[HSE06 hybrid DFT] CuAu-type InGaAs₂, arsenic–indium divacancy (V(As)–V(In)), chemically ordered alloy, most stable configuration at every charge state (remark: not checked against measurements): transition level above the valence band top at a hydrostatic volume change of -1.5% (+1/0) = 0.121 eV, transition level above the valence band top at a hydrostatic volume change of +1.5% (+1/0) = 0.139 eV, transition level above the valence band top at -2% biaxial strain in the (001) plane (+1/0) = 0.159 eV, transition level above the valence band top at -1% strain under uniaxial stress along [100] of the tetragonal cell in the most favourable orientation (+1/0) = 0.065 eV, transition level above the valence band top at +1% strain under uniaxial stress along [100] of the tetragonal cell in the most favourable orientation (+1/0) = 0.054 eV
[HSE06 hybrid DFT] cassiterite (SnO₂), Ag replacing Sn (Ag(Sn)), lowest-energy configuration for each charge state (remark: the supercell may bias an open shell's anisotropy; not checked against measurements): transition level above the valence band top at a hydrostatic volume change of -1.5% (0/-1) = 1.545 eV, transition level above the valence band top at a hydrostatic volume change of +1.5% (0/-1) = 1.360 eV, transition level above the valence band top at -2% biaxial strain in the (001) plane (0/-1) = 1.693 eV, transition level above the valence band top at +2% biaxial strain in the (001) plane (0/-1) = 1.404 eV, transition level above the valence band top at -1% strain under uniaxial stress along [100] (0/-1) = 1.473 eV, transition level above the valence band top at +1% strain under uniaxial stress along [100] (0/-1) = 1.430 eV
[HSE06 hybrid DFT] wurtzite AlN, Li-O pair (Li(Al)–O(N)), lowest-energy configuration for each charge state (remark: not checked against measurements): transition level above the valence band top at a hydrostatic volume change of -1.5% (0/-1) = 1.224 eV, transition level above the valence band top at a hydrostatic volume change of +1.5% (0/-1) = 1.236 eV, transition level above the valence band top at -2% biaxial strain in the (001) plane (0/-1) = 1.332 eV, transition level above the valence band top at +2% biaxial strain in the (001) plane (0/-1) = 1.096 eV, transition level above the valence band top at -1% strain under uniaxial stress along [100] in the most favourable orientation (0/-1) = 1.250 eV, transition level above the valence band top at +1% strain under uniaxial stress along [100] in the most favourable orientation (0/-1) = 1.203 eV
[HSE06 hybrid DFT] beta-Ga₂O₃, Li-vacancy pair (Li(Ga)–V(O)), lowest-energy configuration for each charge state (remark: the supercell may bias an open shell's anisotropy; not checked against measurements): transition level above the valence band top at a hydrostatic volume change of -1.5% (+1/0) = 0.950 eV, transition level above the valence band top at a hydrostatic volume change of +1.5% (+1/0) = 1.011 eV, transition level above the valence band top at -2% biaxial strain in the (001) plane (+1/0) = 0.871 eV, transition level above the valence band top at +2% biaxial strain in the (001) plane (+1/0) = 1.022 eV, transition level above the valence band top at -1% strain under uniaxial stress along [100] (+1/0) = 0.943 eV, transition level above the valence band top at +1% strain under uniaxial stress along [100] (+1/0) = 1.018 eV
[HSE06 hybrid DFT] monoclinic ZrO2 (space group P21/c), Pd on Zr's site, in its lowest form at each charge (remark: the supercell may bias an open shell's anisotropy; not checked against measurements): transition level above the valence band top at a hydrostatic volume change of -1.5% (-1/-2) = 2.399 eV, transition level above the valence band top at a hydrostatic volume change of +1.5% (-1/-2) = 2.319 eV, transition level above the valence band top at -2% biaxial strain in the (001) plane (-1/-2) = 2.795 eV, transition level above the valence band top at +2% biaxial strain in the (001) plane (-1/-2) = 2.100 eV, transition level above the valence band top at -1% strain under uniaxial stress along [100] (-1/-2) = 2.372 eV, transition level above the valence band top at +1% strain under uniaxial stress along [100] (-1/-2) = 2.351 eV
[HSE06 hybrid DFT] α-quartz SiO2 (space group P3221), C on O's site next to interstitial F, in its lowest form at each charge (remark: the supercell may bias an open shell's anisotropy; not checked against measurements): transition level above the valence band top at a hydrostatic volume change of -1.5% (+1/0) = 2.359 eV, transition level above the valence band top at a hydrostatic volume change of +1.5% (+1/0) = 2.322 eV, transition level above the valence band top at -2% biaxial strain in the (001) plane (+1/0) = 2.418 eV, transition level above the valence band top at +2% biaxial strain in the (001) plane (+1/0) = 2.265 eV, transition level above the valence band top at -1% strain under uniaxial stress along [100] in the most favourable orientation (+1/0) = 2.348 eV, transition level above the valence band top at +1% strain under uniaxial stress along [100] in the most favourable orientation (+1/0) = 2.306 eV
[HSE06 hybrid DFT] wurtzite ZnO (space group P6₃mc), Li-vacancy pair (Li(Zn)–V(Zn)), lowest-energy configuration for each charge state (remark: not checked against measurements): transition level above the valence band top at a hydrostatic volume change of -1.5% (-1/-2) = 1.100 eV, transition level above the valence band top at a hydrostatic volume change of +1.5% (-1/-2) = 1.129 eV, transition level above the valence band top at -2% biaxial strain in the (001) plane (-1/-2) = 1.101 eV, transition level above the valence band top at +2% biaxial strain in the (001) plane (-1/-2) = 1.123 eV, transition level above the valence band top at -1% strain under uniaxial stress along [100] in the most favourable orientation (-1/-2) = 1.091 eV, transition level above the valence band top at +1% strain under uniaxial stress along [100] in the most favourable orientation (-1/-2) = 1.097 eV
[HSE06 hybrid DFT] HfZrO₄ (space group Pc), F replacing O (F(O)), chemically ordered alloy, most stable configuration at every charge state (remark: the supercell may bias an open shell's anisotropy; its two charges lie on unlike sites or axes; not checked against measurements): transition level above the valence band top at a hydrostatic volume change of -1.5% (+1/0) = 5.324 eV, transition level above the valence band top at a hydrostatic volume change of +1.5% (+1/0) = 5.235 eV, transition level above the valence band top at +2% biaxial strain in the (001) plane (+1/0) = 5.260 eV, transition level above the valence band top at -1% strain under uniaxial stress along [100] (+1/0) = 5.244 eV, transition level above the valence band top at +1% strain under uniaxial stress along [100] (+1/0) = 5.305 eV
[HSE06 hybrid DFT] anatase TiO₂, Al-N pair (Al(Ti)–N(O)), lowest-energy configuration for each charge state (remark: the pair may not be bound; the supercell may bias an open shell's anisotropy; not checked against measurements): transition level above the valence band top at a hydrostatic volume change of -1.5% (+1/-2) = 2.351 eV, transition level above the valence band top at -2% biaxial strain in the (001) plane (+1/-2) = 2.521 eV, transition level above the valence band top at -1% strain under uniaxial stress along [100] in the most favourable orientation (+1/-2) = 2.448 eV
[HSE06 hybrid DFT] wurtzite GaN, F-Li pair (F(N)–Li(Ga)), lowest-energy configuration for each charge state (remark: not checked against measurements): transition level above the valence band top at a hydrostatic volume change of -1.5% (+1/0) = 0.297 eV, transition level above the valence band top at a hydrostatic volume change of +1.5% (+1/0) = 0.367 eV, transition level above the valence band top at -2% biaxial strain in the (001) plane (+1/0) = 0.137 eV, transition level above the valence band top at +2% biaxial strain in the (001) plane (+1/0) = 0.360 eV, transition level above the valence band top at -1% strain under uniaxial stress along [100] in the most favourable orientation (+1/0) = 0.267 eV, transition level above the valence band top at +1% strain under uniaxial stress along [100] in the most favourable orientation (+1/0) = 0.333 eV
[HSE06 hybrid DFT] 4H-SiC, Al replacing C (Al(C)), lowest-energy configuration for each charge state (remark: the same atoms are lower as another defect; its two charges lie on unlike sites or axes; not checked against measurements): transition level above the valence band top at a hydrostatic volume change of -1.5% (0/-1) = 1.916 eV, transition level above the valence band top at a hydrostatic volume change of +1.5% (0/-1) = 1.849 eV, transition level above the valence band top at -2% biaxial strain in the (001) plane (0/-1) = 1.983 eV, transition level above the valence band top at +2% biaxial strain in the (001) plane (0/-1) = 1.644 eV, transition level above the valence band top at +1% strain under uniaxial stress along [100] in the most favourable orientation (0/-1) = 1.868 eV
[HSE06 hybrid DFT] ZrSiO4 (space group I41/amd), vacancy of O next to a vacancy of O, in its lowest form at each charge (remark: the supercell may bias an open shell's anisotropy; its two charges lie on unlike sites or axes; not checked against measurements): transition level above the valence band top at a hydrostatic volume change of -1.5% (+4/+1) = 3.345 eV, transition level above the valence band top at a hydrostatic volume change of +1.5% (+4/+1) = 3.461 eV, transition level above the valence band top at -2% biaxial strain in the (001) plane (+4/+1) = 3.339 eV, transition level above the valence band top at +2% biaxial strain in the (001) plane (+4/+1) = 3.456 eV, transition level above the valence band top at -1% strain under uniaxial stress along [100] in the most favourable orientation (+4/+1) = 3.382 eV, transition level above the valence band top at +1% strain under uniaxial stress along [100] in the most favourable orientation (+4/+1) = 3.406 eV
[HSE06 hybrid DFT] C (space group Fd3̄m), Nb on a lattice site (Nb(C)), lowest-energy configuration for each charge state: transition level above the valence band top at a hydrostatic volume change of -1.5% (+1/0) = 2.520 eV, transition level above the valence band top at a hydrostatic volume change of +1.5% (+1/0) = 2.455 eV, transition level above the valence band top at -2% biaxial strain in the (001) plane in the most favourable orientation (+1/0) = 2.204 eV, transition level above the valence band top at +2% biaxial strain in the (001) plane in the most favourable orientation (+1/0) = 2.043 eV, transition level above the valence band top at -1% strain under uniaxial stress along [110] in the most favourable orientation (+1/0) = 2.492 eV, transition level above the valence band top at +1% strain under uniaxial stress along [110] in the most favourable orientation (+1/0) = 2.491 eV
[HSE06 hybrid DFT] zircon-type HfSiO₄, H-H pair (Hᵢ–Hᵢ), lowest-energy configuration for each charge state (remark: not checked against measurements): transition level above the valence band top at a hydrostatic volume change of -1.5% (0/-2) = 5.537 eV, transition level above the valence band top at a hydrostatic volume change of +1.5% (0/-2) = 5.510 eV, transition level above the valence band top at -2% biaxial strain in the (001) plane (0/-2) = 5.374 eV, transition level above the valence band top at +2% biaxial strain in the (001) plane (0/-2) = 5.660 eV, transition level above the valence band top at -1% strain under uniaxial stress along [100] in the most favourable orientation (0/-2) = 5.490 eV, transition level above the valence band top at +1% strain under uniaxial stress along [100] in the most favourable orientation (0/-2) = 5.561 eV
[HSE06 hybrid DFT] sapphire (Al₂O₃), Mg replacing Al (Mg(Al)), lowest-energy configuration for each charge state (remark: the supercell may bias an open shell's anisotropy; not checked against measurements): transition level above the valence band top at a hydrostatic volume change of -1.5% (0/-1) = 0.671 eV, transition level above the valence band top at a hydrostatic volume change of +1.5% (0/-1) = 0.707 eV, transition level above the valence band top at -2% biaxial strain in the (001) plane (0/-1) = 0.585 eV, transition level above the valence band top at +2% biaxial strain in the (001) plane (0/-1) = 0.605 eV, transition level above the valence band top at -1% strain under uniaxial stress along [100] in the most favourable orientation (0/-1) = 0.671 eV, transition level above the valence band top at +1% strain under uniaxial stress along [100] in the most favourable orientation (0/-1) = 0.680 eV
[HSE06 hybrid DFT] BN (space group F-43m), vacancy of B next to interstitial H, in its lowest form at each charge (remark: not checked against measurements): transition level above the valence band top at a hydrostatic volume change of -1.5% (-1/-2) = 2.573 eV, transition level above the valence band top at a hydrostatic volume change of +1.5% (-1/-2) = 2.528 eV, transition level above the valence band top at +2% biaxial strain in the (001) plane in the most favourable orientation (-1/-2) = 2.384 eV, transition level above the valence band top at -1% strain under uniaxial stress along [110] in the most favourable orientation (-1/-2) = 2.516 eV, transition level above the valence band top at +1% strain under uniaxial stress along [110] in the most favourable orientation (-1/-2) = 2.512 eV